[SevenNet-l3i5 (machine-learned potential)] Cu7Au (#187): frequency of the lowest Γ-point optical mode (negative values denote imaginary frequencies) = 69.48 1/cm
[PET-OMat-S (machine-learned potential)] MgY2Ag (#38): frequency of the lowest Γ-point optical mode (negative values denote imaginary frequencies) = 72.57 1/cm
[PET-OMAD-S (machine-learned potential)] Mg2Sn4Se5Te (P3m1): frequency of the lowest Γ-point optical mode (negative values denote imaginary frequencies) = 33.94 1/cm
[PBEsol] Cs4Sn2Cl4IBr3 (Amm2): frequency of the lowest Γ-point optical mode (negative values denote imaginary frequencies) = 18.92 1/cm
[rVV10] C20H10N2 (#2): frequency of the lowest Γ-point optical mode (negative values denote imaginary frequencies) = 37.27 1/cm
[r2SCAN] LiCd2GaTe4 (#82): frequency of the lowest Γ-point optical mode (negative values denote imaginary frequencies) = 41.38 1/cm
[MACE-MPA-0+D3(BJ) (machine-learned potential)] NaLi2Rh3Te6 (R-3): frequency of the lowest Γ-point optical mode (negative values denote imaginary frequencies) = 61.50 1/cm
[PBEsol] MgScPdNi (#216): frequency of the lowest Γ-point optical mode (negative values denote imaginary frequencies) = 116.0 1/cm
[MACE-MPA-0 (machine-learned potential)] Li2ZnSnS4 (#112): frequency of the lowest Γ-point optical mode (negative values denote imaginary frequencies) = 73.82 1/cm
[PET-OMat-S (machine-learned potential)] AlIrLi2 (#139): frequency of the lowest Γ-point optical mode (negative values denote imaginary frequencies) = 132.7 1/cm
[SevenNet-l3i5 (machine-learned potential)] RbKSc2As2O (#107): frequency of the lowest Γ-point optical mode (negative values denote imaginary frequencies) = 67.81 1/cm
[PET-OMAD-S (machine-learned potential)] In4AlN3P2 (#8): frequency of the lowest Γ-point optical mode (negative values denote imaginary frequencies) = 53.66 1/cm
[PBEsol] Nb3Pt5 (#123): frequency of the lowest Γ-point optical mode (negative values denote imaginary frequencies) = 49.99 1/cm
[PBEsol] Nb2MnPt9 (P4/mmm): frequency of the lowest Γ-point optical mode (negative values denote imaginary frequencies) = 66.07 1/cm
[PBEsol] NaTiSe4 (#14): frequency of the lowest Γ-point optical mode (negative values denote imaginary frequencies) = 31.77 1/cm
[PET-MAD-S 1.6 (machine-learned potential)] BeCuSn2As4 (#82): frequency of the lowest Γ-point optical mode (negative values denote imaginary frequencies) = 77.10 1/cm
[r2SCAN+D3(BJ)] C5H8N4O4 (#9): frequency of the lowest Γ-point optical mode (negative values denote imaginary frequencies) = 62.75 1/cm
[r2SCAN] GdSb2O4Cl (#123): frequency of the lowest Γ-point optical mode (negative values denote imaginary frequencies) = 69.38 1/cm
[PET-OMAD-S (machine-learned potential)] Cu3Al2Sn (#38): frequency of the lowest Γ-point optical mode (negative values denote imaginary frequencies) = 66.24 1/cm
[r2SCAN] Ti5Pt (#12): frequency of the lowest Γ-point optical mode (negative values denote imaginary frequencies) = 63.16 1/cm
[rVV10] C5H11NO2 (#14), under an applied pressure of 2 GPa: frequency of the lowest Γ-point optical mode (negative values denote imaginary frequencies) = 44.26 1/cm
[PBEsol] Fe5Sn (#123): frequency of the lowest Γ-point optical mode (negative values denote imaginary frequencies) = 120.1 1/cm
[MACE-MPA-0 (machine-learned potential)] Zr4NbGa3 (#139): frequency of the lowest Γ-point optical mode (negative values denote imaginary frequencies) = 81.44 1/cm
[PBEsol] Au5In (#123): frequency of the lowest Γ-point optical mode (negative values denote imaginary frequencies) = 40.46 1/cm